formula & space group & system & functional & remark & calculated energy gap [eV] \\
\hline
HfPt3Zn2 & P4/mmm & - & DFT (r2SCAN) & doubtful: it relaxed to a cell whose proportions differ from the given one's by over 8% & 0.0 \\
Ti$_3$Ni$_3$PtBi$_4$ & Cm & - & GW (G0W0 from r2SCAN) & - & 0.6 \\
monoclinic Na2CaHfTe4 & P2/m & - & DFT-PBEsol & - & 0.2 \\
Nb6FeBi2 & P-62m & -4.5% biaxial strain in the (11-20) plane & HSEsol+SOC & - & 0.0 \\
C$_4$H$_{12}$F$_4$O$_2$Se$_2$Pb$_2$ & P-1 & at 4.5 GPa & DD-RSH-CAM & - & 6.6 \\
ZrGeW$_2$Si$_2$ & Amm2 & - & hybrid DFT (HSE06) & - & 0.0 \\
Li3BiO4 & I-43m & - & evGW0@r2SCAN & - & 3.6 \\
Ba$_4$MgO$_5$ & I4/m & - & DFT-PBEsol & - & 2.2 \\
Ti$_3$AuIn$_2$ & P4/mmm & (001)-plane biaxial strain: -3% & DFT (r2SCAN) & - & 0.0 \\
RaIrPtO$_6$ & P-31c & - & DFT-PBEsol & - & 0.0 \\
Au$_2$ZnGeSe$_4$ & Pmn2$_1$ & - & evGW0@r2SCAN & - & 1.3 \\
BaCu$_2$P$_2$ & I4/mmm & biaxially strained by +3.6% in the (100) plane, cell otherwise fixed & DFT (r2SCAN) & - & 0.0 \\
FeAsO$_4$ & C2 & - & hybrid DFT (HSE06) & - & 4.4 \\
CsKTeF$_6$ & P312 & - & hybrid DFT (HSE06) & - & 5.4 \\
Au$_6$In$_2$Bi & C2/m & - & hybrid DFT (HSE06) & - & 0.0 \\
MgZn$_3$S$_2$Te$_2$ & R3m & - & r2SCANh & - & 1.5 \\